Calculated properties

crystal & symmetry & system & experiment & method & remark & result \\
\hline
zinc blende gallium arsenide & F$\bar{4}$3m, cubic & (331) surface plane & GaAs (F-43m): surface energy = 0.76 J/m² (single crystal, (110) face, double cantilever beam) & r²SCAN+rVV10 & may be polar & surface energy per unit area 1.13 J/m² \\
P63/mmc C(0001) on P63/mmc WS2(0001) & - & - & - & r²SCAN+rVV10 & this method failed a lab check: work of separation & interfacial work of separation 0.375 J/m² \\
Ti$_3$Se$_4$(10$\bar{1}$0) on ScAlN$_2$(110) [wurtzite (10-10)] & - & - & - & r²SCAN+rVV10 & this method failed a lab check: work of separation & interfacial work of separation 1.94 J/m² \\
I41/amd Sn(110) on Fm-3m Rh(110), fit 2 & - & - & - & r²SCAN+rVV10 & - & interfacial work of separation 3.93 J/m²; shortest distance across the interface 2.58 Å; work function difference (Sn minus Rh) -0.0330 eV \\
P63/mmc Sr(0001) on I-42d SiO2(101), fit 2 & - & - & - & r²SCAN+rVV10 & - & shortest distance across the interface 2.34 Å \\
CdF$_2$(110) on cubic ZnS(110) & - & - & - & r²SCAN+rVV10 & - & interfacial work of separation 1.18 J/m²; shortest distance across the interface 2.01 Å; interfacial dipole -0.998 eV \\
La$_8$Bi$_5$Te & I$\bar{4}$, tetragonal & - & - & r²SCAN & - & volumetric mass density 7.89 g/cm3; energy relative to the most stable decomposition products 53 meV per atom; cohesive energy of the solid 4.40 eV atom⁻¹; N(E$_F$) 0.96 per eV per atom \\
TiH$_2$(112) on YF$_3$(010) & - & - & - & r²SCAN+rVV10 & - & shortest distance across the interface 2.12 Å; interfacial dipole 0.949 eV \\
Mo$_3$Ga(110) on AlF$_3$(10$\bar{1}$4), lattice match 2 & - & - & - & r²SCAN+rVV10 & this method failed a lab check: work of separation & interfacial work of separation 0.920 J/m² \\
Cs$_2$GeF$_6$(111) on SiC(111)B [F$\bar{4}$3m] & - & - & - & r²SCAN+rVV10 & - & interfacial work of separation 0.603 J/m²; shortest distance across the interface 1.84 Å; interfacial dipole -3.30 eV \\
MnTe(0001) on AlAs(111)A & - & - & - & r²SCAN+rVV10 & - & interfacial work of separation 1.27 J/m²; shortest distance across the interface 2.55 Å; interfacial dipole 0.906 eV \\
CoSn(10$\bar{1}$0) deposited on AgGaSe$_2$(110), lattice match 2 & - & - & - & r²SCAN+rVV10 with HSE06 band edges & this method failed a lab check: a barrier's change between two metals on one substrate & Schottky barrier height for electrons 0.367 eV; Schottky barrier height for holes 1.02 eV \\
Pd$_4$Se(110) deposited on BaMg$_2$As$_2$(10$\bar{1}$1) & - & - & - & r²SCAN+rVV10 with HSE06 band edges & this method failed a lab check: a barrier's change between two metals on one substrate & Schottky barrier height for electrons 1.10 eV; Schottky barrier height for holes 0.475 eV \\
Ca$_4$N$_2$S & Cmcm, orthorhombic & - & - & HSE06 with spin-orbit coupling where it matters, averaged at 300 K, over all directions & - & ⟨m$_h$*⟩ (HSE06) 1.33 m_e \\
HfTaAlC & P$\bar{6}$m2, hexagonal & - & - & r²SCAN+rVV10 & - & shear modulus 127 GPa; elastic modulus 309 GPa \\
Hf$_3$Ta$_2$Ge$_3$ & P6$_3$/mcm, hexagonal & (10$\bar{1}$1) surface plane & - & r²SCAN+rVV10 & - & surface energy per unit area 2.45 J/m² \\